tetragonal ScMg2Ga3 (space group P4/mmm, #123); r2SCAN meta-GGA; E_form -0.28 eV per atom
monoclinic SrRuN3 (space group P2/m, #10); r2SCAN meta-GGA; lightness (L*) 72; CIELAB a* 0.00; yellowness (b*) -3; C*ab 3